First-principles data

orthorhombic AlTaO4(010)/cubic RuSi(110) stack
functional: r²SCAN+rVV10
ideal work of separation: 1.20 J/m²
shortest nearest-neighbor distance across the interface: 1.77 Å
interface dipole barrier: -1.91 eV

hexagonal Co(10-10)/orthorhombic SrCaSi(001) stack
functional: r²SCAN+rVV10
remark: this method failed a lab check: work of separation
ideal work of separation: 2.12 J/m²

cubic TiN(100)/monoclinic NdCuS2(110) stack
functional: r²SCAN+rVV10
remark: this method failed a lab check: work of separation
ideal work of separation: 0.660 J/m²

cubic LuRh2(100)/WC-type MoP(10-10) stack
functional: r²SCAN+rVV10
ideal work of separation: 3.74 J/m²
shortest nearest-neighbor distance across the interface: 2.23 Å
Φ(film) − Φ(substrate): -0.897 eV